{"compound": "Ca2LaAg4", "space_group": "Immm", "method": "r2SCAN", "field gradient Vzz (Ca) [×10²¹ V/m²]": -0.32, "field gradient's asymmetry (Ca)": 0.14, "quadrupole coupling size (Ca) [MHz]": 0.313, "highest NQR line (Ca) [MHz]": 0.067, "field gradient Vzz (La) [×10²¹ V/m²]": 2.44, "field gradient's asymmetry (La)": 0.90}
{"compound": "BiScGeO5", "space_group": "C2/c", "method": "r2SCAN", "nearest neighbours (Ge–O) [Å]": 1.74, "nearest neighbours (Sc–O) [Å]": 2.00, "nearest neighbours (Bi–O) [Å]": 2.09}